DFT results

* silicon dioxide (space group I4_1/amd): r2SCAN+D4 (remark: doubtful: it includes the strain energy of another functional's geometry) energy relative to the rutile structure 80.55 meV/atom
* germania (space group I4_1/amd): GGA-PBE energy relative to the rutile structure 53.32 meV/atom